First-principles data

LuBaLiTeO6 (F-43m, #216), in the unit cell of LiBaPrTeO6 | HSE03 | calculated energy gap: 4.0 eV
argutite (germanium dioxide), (001) plane strained biaxially by +1%, remaining dimensions unchanged | GW (G₀W₀@PBEsol) | calculated energy gap: 3.4 eV; vs lab value: unstrained GeO2 (rutile, P42/mnm): band gap 4.68 eV
Li7TaO6 (lithium tantalum oxide) (R3, #146), under uniaxial strain of -1.5% in the [0001] direction | HSE06@PBE | calculated energy gap: 6.5 eV
BaAl2SnO6 (barium aluminum tin oxide) (R32, #155) | LDA | calculated energy gap: 0.3 eV
Al2S2Se (P-3m1, #164) | PBE+D3(BJ) | calculated energy gap: 0.5 eV
Co3Ti3GeSi2 (P-62m, #189), ε_biax = +0.8% in the (0001) plane | PW91 | calculated energy gap: 0.0 eV
wurtzite LiF (P63mc), +2% biaxial strain in the (0001) plane, other dimensions held | GW (G₀W₀@PBE) | calculated energy gap: 11.7 eV; vs lab value: unstrained LiF (rock salt, Fm-3m): band gap 13.7 eV (mostly low-temperature values)
AlGa7P2As6 (R3, #146), ε_biax = +2.4% in the (0001) plane | HSE06 | calculated energy gap: 0.3 eV